Computed values

Task: estimate the HISS result for a substitutional fluorine impurity (F_O) in amorphous InGaZnO$_{4}$ (O site, original bond lengths 1.81 Å (Ga), 2.00 Å (Zn), 2.10 Å (In)) (remark: a learned potential made the glass; not checked against measurements; one site in one model).
Answer: Fermi level, counted upwards from the conduction band minimum, at which the ion takes two electrons and parts into a neutral O vacancy and a distant ion (charge +1) 0.01 eV